DFT results

Within r2SCAN+D3(BJ), the Y2CaO2 (1 0 0) surface [I4/mmm] (t_film = 3.9 Å) is found to have a surface energy of 0.87 J/m².
The (10-10) surface of BaSrTe2 [R-3m] (8.3 Å film) was studied in r²SCAN, where its surface energy equals 0.74 J/m².
the Ti3Se4 (1 1 0) surface [C2/m] (t_film = 6.7 Å) was studied in GGA-PBEsol, where its surface energy equals 0.89 J/m².
the BiAgSTe (1 0 0) surface [P4/nmm] (t_film = 11.7 Å) was studied in PET-MAD-S 1.6 (machine-learned potential), where its surface energy equals 0.24 J/m².
Within MS-PBEl, the AgSO4 (1 0 0) surface [I-4] (t_film = 11.7 Å) (remark: doubtful: it includes the strain energy of another functional's geometry) is found to have a surface energy of 0.10 J/m².
the USbTe (1 0 0) surface [P4/nmm] (t_film = 6.4 Å) was studied in HSE (remark: doubtful: it includes the strain energy of another functional's geometry), where its surface energy equals 0.82 J/m².
the Li2NaSb (1 1 0) surface [Fm-3m] (t_film = 7.2 Å) was studied in GGA-PBEsol, where its surface energy equals 0.59 J/m².
The (010) surface of CrIrNi [P21/m] (8.3 Å film) was studied in r²SCAN, where its surface energy equals 2.61 J/m².
the PdRb2F3Cl (1 1 0) surface [Amm2] (t_film = 8.9 Å) was studied in vdW-DF3-opt1 (remark: doubtful: it includes the strain energy of another functional's geometry), where its surface energy equals 0.33 J/m².
the CoIrTiGe (1 0 0) surface [I-4m2] (t_film = 9.6 Å) was studied in r²SCAN, where its surface energy equals 2.34 J/m².
The (001) surface of NdP [Fm-3m] (8.7 Å film) was studied in PET-OMat-S (machine-learned potential), where its surface energy equals 0.69 J/m².
Within HSE, the (100) surface of Sn2HgBi2 [P4/mbm] (8.6 Å film) (remark: doubtful: it includes the strain energy of another functional's geometry) is found to have a surface energy of 0.22 J/m².